DFT results

Zr₂IBr₃ in R3; r2SCAN+rVV10 (remark: the magnetic order is undecided); magnetization M: 0.11 μB per atom
SrMnBr₄ in P2/m; r2SCAN+U+rVV10; magnetization M: 0.00 μB per atom
LaCeIr4 in F-43m; r2SCAN; magnetization M: 0.12 μB per atom
TiRuAs in P6̄2m; r2SCAN+rVV10; magnetization M: 0.00 μB per atom
BaU₂S₄ in I4̄2d; PBE; magnetization M: 0.86 μB per atom
Rb₂Pt₃Se₄ in P6/mmm; HSEsol; magnetization M: 0.00 μB per atom
NaNiPO₄·H₂O in Pmn2₁; r2SCAN+U+rVV10; magnetization M: 0.00 μB per atom
Cs₂Ta₄O₁₁ in R3̄m; r2SCAN; magnetization M: 0.00 μB per atom
SrI2 in C2/m; r2SCAN; magnetization M: 0.00 μB per atom
Be9Al2As8 in P-4; r2SCAN; magnetization M: 0.00 μB per atom
GdCu₆O₈Cl in Fm3̄m; r2SCAN (remark: the magnetic order is undecided); magnetization M: 0.19 μB per atom
K₂TlAc₃Se₆ in C2/m; r2SCAN+rVV10; magnetization M: 0.00 μB per atom
Ca2EuSbN in P4/mmm; r2SCAN; magnetization M: 1.39 μB per atom
CaZrO₃ in R3̄; r2SCAN; magnetization M: 0.00 μB per atom
Be₃P₂ in P4̄m2; r2SCAN; magnetization M: 0.00 μB per atom
Ac₂CdTe₄ in Fd3̄m; PBE; magnetization M: 0.00 μB per atom